DFT results

Crystal & Symmetry & Case & Theory & Remark & Result \\
\hline
p(2×1)-O/Mo(110) (0.5 ML, threefold hollow) & - & Ge atom (in GeH3; bonded to 3 H, and to 3 Mo of the surface) of reacted GeH4 (split into GeH3 (on Mo) and H (on Mo)), coverage 0.89 per nm² & PBEsol ΔSCF on r2SCAN+rVV10 geometries & not checked against measurements; a 3p hole stands in for the 3d one; other products may be lower & ΔBE(Ge 3d5/2) vs. Ge bonded to 4 H in gas-phase GeH$_4$, after adding the work function Φ of the adsorbate-free surface -2.46 eV \\
titanium monosilicide & Pnma & freestanding [100]-oriented nanowire, 0.76 nm in diameter,, 20 atoms per repeat, as Ti10Si10 & DFT-r2SCAN & magnetic here, unlike the bulk, perhaps spuriously & mean relative bond-length change Δd/d$_0$ on relaxing the ideal bulk-truncated structure -0.7 %; maximum wire width measured from nucleus to nucleus 6.2 Å \\